Simulation summary

rhombohedral Ca2 Ga1 Mg3 in No. 166, neutral magnesium monovacancy (V$_{\mathrm{Mg}}$), 24-site supercell, all Δμ = 0 relative to the elemental phases by MACE-MPA-0 (machine-learned potential) => defect formation energy 0.89 eV
tetragonal Al1 As2 In2 P1 in No. 119 by TPSS => mean electron mass 0.06 electron masses